First-principles data

## Cr2O3 (space group Immm), (010) surface, 7.7 Å film
hybrid DFT (HSE06) results
remark: not the ground state
max. atomic spin moment ms: 2.903 μ_B

## cubic SiC2N4 (space group Pn-3m), germanium-on-nitrogen substitution, 1 out of 16
DFT (r2SCAN) results
remark: doubtful
max. atomic spin moment ms: 0.105 μ_B

## ε-HFeO2 (space group Pmn21), (100) surface, 8.3 Å film
DFT (PBEsol) results
max. atomic spin moment ms: 3.454 μ_B

## FrK2CrO4 (space group I-42m)
r2SCAN+rVV10 results
max. atomic spin moment ms: 0.806 μ_B